Computed values

[r²SCAN+rVV10] Al₂CuCo (space group Pmc2₁): heat of formation = -0.27 eV per atom
[HSE12] GeSiC (space group Imm2), +3% uniaxial strain along [100] (remark: doubtful): computed smallest direct gap = 0.672 eV
[DFT-PBEsol] NiPdP (space group P6̄2m): mean atomic volume = 12.2 Å³ per atom
[DFT (r2SCAN)] Ru₂LaAsP (space group I4mm): mean atomic volume = 18.4 Å³ per atom
[hybrid DFT (HSE06)] AlAuTe₂ (space group R3̄m): computed smallest direct gap = 1.720 eV
[DFT-PBEsol] Rh₄ScMg (space group F4̄3m), lattice parameters set to MgLaRh₄ values: DOS within ~0.2 eV of EF = 0.863 states/eV per atom, isotropically averaged Drude plasma energy = 4.239 eV, ⟨ρλ⟩ (orientational average) = 11.88 10⁻¹⁶ Ω m²
[hybrid DFT (HSE06)] ordered Ca₂PI₀.₅Br₀.₅ (space group P2/m): mean atomic volume = 28.7 Å³ per atom
[PBEsol+D3(BJ)] Mg₃CaH₄N₄ (space group P2): minimum optical phonon frequency ω_min at the Γ point (imaginary modes negative) = 178.2 1/cm
[hybrid DFT (HSE06)] La2Al3Sn (space group Pmm2): computed VBM–CBM gap = 0.00 eV
[SevenNet-l3i5 (machine-learned potential)] ScNiRhSi2 (space group I-4m2): single-crystal elastic constant C44 = 44.30 GPa, isotropic Poisson ratio (VRH) = 0.363, longitudinal sound velocity vl (polycrystalline) = 6.056 km s⁻¹, transverse elastic wave velocity in the polycrystal = 2.810 km s⁻¹, Debye temperature (elastic) = 383.5 K
[DFT (r2SCAN)] Al₂InNAs₂ (space group Cm): mean atomic volume = 19.3 Å³ per atom
[PET-OMat-S (machine-learned potential)] TlGa₃InSb₅ (space group R3m): compression modulus = 39 GPa
[optPBE-vdW] Cs₆OTe₂ (space group P3̄m1): compression modulus = 14 GPa
[PET-OMat-S (machine-learned potential)] Nb₄Ta₃ (space group I4/mmm), +1.5% biaxial (110) strain at constant perpendicular cell length (remark: without LO-TO splitting): top zone-centre optical mode = 182 1/cm
[LAK] PdSi (space group Cmcm) (remark: doubtful: it includes the strain energy of another functional's geometry): heat of formation = -0.16 eV per atom [experiment: PdSi (Pnma): formation enthalpy -57.7 kJ/mol (298 K)]
[mTASK] zinc blende CdSe (space group F4̄3m), (111) biaxial strain, ε = +1.5%: computed smallest direct gap = 2.056 eV [experiment: unstrained CdSe (zincblende, F-43m): band gap 1.7 eV (300 K)]